DFT results

When Hg₃CuSe₄ [I4̄2m] (gap: HSE06, wavelength: 193, period: 100, width: 30, height: 150) is calculated with Meep, on PBEsol, the wire-grid extinction ratio (ER) at λ = 193 nm is 28.4 dB and the wire-grid polarizer transmittance at 193 nm is 27 %. We ran Meep, on r2SCAN+rVV10 on Pt₃GdSi [P4mm] and found that its wire-grid extinction ratio (ER) at λ = 193 nm is 19.4 dB and its wire-grid polarizer transmittance at 193 nm is 27 %. We ran Meep, on r2SCAN on BiCdAs [P1] and found that its wire-grid extinction ratio (ER) at λ = 193 nm is 7.9 dB and its wire-grid polarizer transmittance at 193 nm is 25 %. We ran Meep, on r2SCAN on MnFe3 [Pm-3n] and found that its wire-grid extinction ratio (ER) at λ = 193 nm is 11.9 dB and its wire-grid polarizer transmittance at 193 nm is 27 %. We ran Meep, on r2SCAN+rVV10 on Sc4AsTe3 [P63/mmc] and found that its wire-grid extinction ratio (ER) at λ = 193 nm is 24.0 dB and its wire-grid polarizer transmittance at 193 nm is 29 %. When GaAg₂BSe₄ [I4̄] (gap: HSE06, wavelength: 193, period: 100, width: 30, height: 300) is calculated with Meep, on r2SCAN with the gap of HSE06, the wire-grid extinction ratio (ER) at λ = 193 nm is 57.4 dB and the wire-grid polarizer transmittance at 193 nm is 8 %. When Ir₂Bi₅O₁₂ [C2/m] is calculated with Meep, on r2SCAN, the wire-grid extinction ratio (ER) at λ = 193 nm is 33.2 dB and the wire-grid polarizer transmittance at 193 nm is 26 %. When Cu₅Li₂Si₄O₁₄ [P1̄] is calculated with Meep, on r2SCAN+U with the gap of HSE06, the wire-grid extinction ratio (ER) at λ = 193 nm is 6.2 dB and the wire-grid polarizer transmittance at 193 nm is 63 %. When V₅Sr₃O₁₂ [Ia3̄d] is calculated with Meep, on r2SCAN+U with the gap of HSE06, the wire-grid extinction ratio (ER) at λ = 193 nm is 14.3 dB and the wire-grid polarizer transmittance at 193 nm is 44 %. When Bi₃HgLi₄ [P4/mmm] is calculated with Meep, on r2SCAN+rVV10, the wire-grid extinction ratio (ER) at λ = 193 nm is 12.5 dB and the wire-grid polarizer transmittance at 193 nm is 28 %. We ran Meep, on r2SCAN on GaCdGd [P6̄2m] and found that its wire-grid extinction ratio (ER) at λ = 193 nm is 13.2 dB and its wire-grid polarizer transmittance at 193 nm is 28 %. When Bi5Se8 [F-43m] is calculated with Meep, on r2SCAN, the wire-grid extinction ratio (ER) at λ = 193 nm is 8.4 dB and the wire-grid polarizer transmittance at 193 nm is 24 %. We ran Meep, on r2SCAN with the gap of HSE06 on VF₂ [P4₂/mnm] and found that its wire-grid extinction ratio (ER) at λ = 193 nm is 1.6 dB and its wire-grid polarizer transmittance at 193 nm is 79 %. We ran Meep, on r2SCAN+U with the gap of HSE06 on VO [Pmmn] and found that its wire-grid extinction ratio (ER) at λ = 193 nm is 5.0 dB and its wire-grid polarizer transmittance at 193 nm is 27 %. When Bi₅Sn₂Na₄ [P2/m] is calculated with Meep, on r2SCAN+rVV10, the wire-grid extinction ratio (ER) at λ = 193 nm is 10.3 dB and the wire-grid polarizer transmittance at 193 nm is 26 %. We ran Meep, on r2SCAN on CuPd₃Mg₄ [R3̄m] and found that its wire-grid extinction ratio (ER) at λ = 193 nm is 4.8 dB and its wire-grid polarizer transmittance at 193 nm is 18 %. When MoZn₃N₄ [Pmn2₁] is calculated with Meep, on r2SCAN with the gap of HSE06, the wire-grid extinction ratio (ER) at λ = 193 nm is 31.8 dB and the wire-grid polarizer transmittance at 193 nm is 25 %. We ran Meep, on r2SCAN on AlGaO₂ [R3̄m] and found that its wire-grid extinction ratio (ER) at λ = 193 nm is 10.0 dB and its wire-grid polarizer transmittance at 193 nm is 38 %. We ran Meep, on r2SCAN+rVV10 on Hf₂Sb₃Te [Cm] and found that its wire-grid extinction ratio (ER) at λ = 193 nm is 20.2 dB and its wire-grid polarizer transmittance at 193 nm is 35 %. We ran Meep, on r2SCAN+rVV10 on BiSn4Te3 [I4/mmm] (gap: HSE06, wavelength: 193, period: 100, width: 30, height: 150) and found that its wire-grid extinction ratio (ER) at λ = 193 nm is 18.3 dB and its wire-grid polarizer transmittance at 193 nm is 28 %. When PtCaP [P6₃/mmc] is calculated with Meep, on r2SCAN+rVV10, the wire-grid extinction ratio (ER) at λ = 193 nm is 24.2 dB and the wire-grid polarizer transmittance at 193 nm is 28 %. We ran Meep, on r2SCAN+rVV10 on NdPdBi2 [P4/nmm] and found that its wire-grid extinction ratio (ER) at λ = 193 nm is 18.3 dB and its wire-grid polarizer transmittance at 193 nm is 29 %. When Sn₂Ga₂Mg₂Ca [Immm] is calculated with Meep, on r2SCAN, the wire-grid extinction ratio (ER) at λ = 193 nm is 6.7 dB and the wire-grid polarizer transmittance at 193 nm is 27 %. We ran Meep, on r2SCAN on alpha-VSr₂O₄ [I4/mmm] and found that its wire-grid extinction ratio (ER) at λ = 193 nm is 19.0 dB and its wire-grid polarizer transmittance at 193 nm is 39 %. We ran an index that was given by hand on Sc₃SbTe₃ [I4₁32] (gap: HSE06, wavelength: 193, period: 100, width: 30, height: 150) (remark: with an index that was given by hand) and found that its wire-grid extinction ratio (ER) at λ = 193 nm is 18.8 dB, its wire-grid polarizer transmittance at 193 nm is 27 %, its 193 nm refractive index (RI) of the film is 1.57 and its thin-film extinction coefficient (k) at λ = 193 nm is 1.55. We ran Meep, on r2SCAN on Ti₃ScN₄ [R3̄m] and found that its wire-grid extinction ratio (ER) at λ = 193 nm is 29.1 dB and its wire-grid polarizer transmittance at 193 nm is 27 %. When Sc3As2S [Immm] is calculated with Meep, on r2SCAN+rVV10, the wire-grid extinction ratio (ER) at λ = 193 nm is 24.0 dB and the wire-grid polarizer transmittance at 193 nm is 28 %. We ran Meep, on r2SCAN with the gap of HSE06 on Cd₂GeSiP₄ [I4̄] and found that its wire-grid extinction ratio (ER) at λ = 193 nm is 22.7 dB and its wire-grid polarizer transmittance at 193 nm is 34 %. When ThSrN₂ [R3̄m] is calculated with Meep, on r2SCAN with the gap of HSE06, the wire-grid extinction ratio (ER) at λ = 193 nm is 37.4 dB and the wire-grid polarizer transmittance at 193 nm is 25 %. When BiZnMg₁₄ [P6̄m2] is calculated with Meep, on r2SCAN, the wire-grid extinction ratio (ER) at λ = 193 nm is -2.4 dB and the wire-grid polarizer transmittance at 193 nm is 28 %. When GdVO4 [I41/amd] (gap: HSE06, wavelength: 193, period: 100, width: 30, height: 150) is calculated with an index that was given by hand (remark: with an index that was given by hand), the wire-grid extinction ratio (ER) at λ = 193 nm is 29.4 dB, the wire-grid polarizer transmittance at 193 nm is 31 %, the 193 nm refractive index (RI) of the film is 2.10 and the thin-film extinction coefficient (k) at λ = 193 nm is 0.95. When MgTb [Pm3̄m] is calculated with Meep, on r2SCAN, the wire-grid extinction ratio (ER) at λ = 193 nm is 13.4 dB and the wire-grid polarizer transmittance at 193 nm is 28 %.